Simulation summary

Within r2SCAN+rVV10, an isolated Mo adatom on Ir(111) under 3% biaxial tensile strain (remark: the program warned about an electronic state) is found to have a distance to the closest Ir atom at the transition state for the easiest surface hop of 2.27 Å, a height above the topmost atom of the clean surface at the saddle point of the lowest-barrier hop of 1.59 Å, a Bader charge in the transition state (TS) of the easiest hop of 0.82 e and an absolute Hirshfeld spin moment of the adatom at the saddle point of the easiest hop of 0.00 μ_B.